crystal	space group	system	functional	remark	result
cubic Nb₃ZrN₄	Pm-3m, #221	lattice parameters set to ZrSc₃N₄ values	r2SCAN	-	density of states within about 0.2 eV of the Fermi energy 0.501 states/eV per atom
cubic Co₇W	Fm-3m, #225	(001) in-plane biaxial strain of -1%	PBEsol+SOC	-	density of states within about 0.2 eV of the Fermi energy 1.065 states/eV per atom; largest atomic spin magnetic moment 1.779 μ_B; maximum absolute local orbital moment 0.084 μ_B
tetragonal Cu₂RhTi	I4/mmm, #139	ε_[100] = +3%, uniaxial	r2SCAN	-	density of states within about 0.2 eV of the Fermi energy 0.420 states/eV per atom; average vF 3.829 10⁵ m/s; strain energy 4.165 meV per atom; σ_uniaxial (tensile > 0) 3.591 GPa
orthorhombic ScSi (scandium monosilicide)	Pnma, #62	-	r2SCAN-L	-	density of states within about 0.2 eV of the Fermi energy 0.482 states/eV per atom
CaMgAu4	F-43m	-	r2SCAN	-	density of states within about 0.2 eV of the Fermi energy 0.519 states/eV per atom
orthorhombic SnCu₅	Cmmm, #65	under 4 GPa pressure	GAM	-	density of states within about 0.2 eV of the Fermi energy 0.275 states/eV per atom
BaNiO3-type barium titanium selenide	-	-	optB88-vdW+SOC	doubtful	density of states within about 0.2 eV of the Fermi energy 0.346 states/eV per atom
monoclinic TiZrSc₆O₂	Cm, #8	-	r2SCAN	-	density of states within about 0.2 eV of the Fermi energy 1.100 states/eV per atom; Hill-averaged shear modulus GH 48.86 GPa; VRH Young's modulus 124.1 GPa; Poisson's ratio (Hill) 0.270; polycrystalline P-wave velocity 6.279 km/s; isotropic aggregate VS 3.524 km/s
tetragonal Zn₄Sr₂GeSi₃	P-4m2, #115	(001) in-plane biaxial strain of -1%	PBEsol+D3	-	density of states within about 0.2 eV of the Fermi energy 0.189 states/eV per atom
Ti3S2SeTe3	R3	-	HSE06+D3(BJ)	-	density of states within about 0.2 eV of the Fermi energy 0.235 states/eV per atom
tetragonal ZnRu₃Si₂	P4/mmm, #123	under 9 GPa pressure	PBEsol	-	density of states within about 0.2 eV of the Fermi energy 0.613 states/eV per atom
Ni2Al3	P-3m1	on the lattice of Rh2Al3	AM05	-	density of states within about 0.2 eV of the Fermi energy 0.284 states/eV per atom
B2 ZnYb	-	-	LDA	doubtful: the average over energy may be far from the value at the Fermi level itself, and can even change the other way	density of states within about 0.2 eV of the Fermi energy 1.267 states/eV per atom
tetragonal AlCu₃Ni	I4mm, #107	-	r2SCAN	-	density of states within about 0.2 eV of the Fermi energy 0.419 states/eV per atom
Y2IrPd3	R-3m	-	r2SCAN	-	density of states within about 0.2 eV of the Fermi energy 0.721 states/eV per atom
orthorhombic Cu₆AgNi	Pmm2, #25	-	r2SCAN+SOC	-	density of states within about 0.2 eV of the Fermi energy 0.382 states/eV per atom
orthorhombic WHf₂C₂N	Imm2, #44	-	r2SCAN	-	density of states within about 0.2 eV of the Fermi energy 0.298 states/eV per atom
hexagonal BiLi	P6₃/mmc, #194	-	MS2	doubtful	density of states within about 0.2 eV of the Fermi energy 0.389 states/eV per atom
monoclinic Nb₂As₂P	Cm, #8	-	r2SCAN+SOC	-	density of states within about 0.2 eV of the Fermi energy 0.629 states/eV per atom
tetragonal MnTi	P4/nmm, #129	-	BEEF-vdW	doubtful: it relaxed to a cell whose proportions differ from the given one's by over 8%	density of states within about 0.2 eV of the Fermi energy 1.365 states/eV per atom; average vF 2.356 10⁵ m/s; Hill-averaged shear modulus GH 51.22 GPa; VRH Young's modulus 139.1 GPa; C11 305.1 GPa; C12 83.84 GPa
hexagonal Hf₂MgB₆	P6/mmm, #191	lattice parameters set to MgTi₂B₆ values	GAM	-	density of states within about 0.2 eV of the Fermi energy 0.135 states/eV per atom
tetragonal Co₂Ir₃	I4/mmm, #139	-	r2SCAN	-	density of states within about 0.2 eV of the Fermi energy 1.081 states/eV per atom; spin polarization near the Fermi level -15.35 %; largest atomic spin magnetic moment 1.914 μ_B
Ti6In2N	P-3m1	at 1.5 GPa	r2SCAN	-	density of states within about 0.2 eV of the Fermi energy 1.066 states/eV per atom
PtCu3	P4/nmm	-	PBEsol	-	density of states within about 0.2 eV of the Fermi energy 0.517 states/eV per atom
Mn5Fe2Ni3	P4/mmm	-	PBEsol	-	density of states within about 0.2 eV of the Fermi energy 0.970 states/eV per atom; spin polarization near the Fermi level 15.66 %; largest atomic spin magnetic moment 3.381 μ_B
tetragonal AlAuO₂	I-42d, #122	-	LDA	-	density of states within about 0.2 eV of the Fermi energy 0.406 states/eV per atom
tetragonal Ni₄Pd₂FeMn	P4/mmm, #123	(001) in-plane biaxial strain of +0.5%	PBEsol	-	density of states within about 0.2 eV of the Fermi energy 0.701 states/eV per atom; spin polarization near the Fermi level -39.60 %; largest atomic spin magnetic moment 3.437 μ_B; strain energy 0.373 meV per atom; mean biaxial stress (tension positive) 1.273 GPa
tetragonal Y₄La₄Ba	I4/mmm, #139	-	PBEsol	-	density of states within about 0.2 eV of the Fermi energy 1.516 states/eV per atom; Hill-averaged shear modulus GH 19.64 GPa; VRH Young's modulus 48.37 GPa; C11 61.06 GPa; C12 4.33 GPa; C13 22.81 GPa
RuB	P-6m2	at 1.5 GPa	LDA	-	density of states within about 0.2 eV of the Fermi energy 0.263 states/eV per atom; average vF 6.862 10⁵ m/s
hexagonal AuCaAs	P-6m2, #187	ε_[1-100] = -2.4%, uniaxial	r2SCAN	-	density of states within about 0.2 eV of the Fermi energy 0.237 states/eV per atom; average vF 4.437 10⁵ m/s; strain energy 4.115 meV per atom; σ_uniaxial (tensile > 0) -2.513 GPa
tetragonal AlSc₄Mg₃	P4/mmm, #123	-	AM05	-	density of states within about 0.2 eV of the Fermi energy 0.961 states/eV per atom
tetragonal RuYPO	P4/nmm, #129	(001) in-plane biaxial strain of -1%	HSE06	-	density of states within about 0.2 eV of the Fermi energy 0.182 states/eV per atom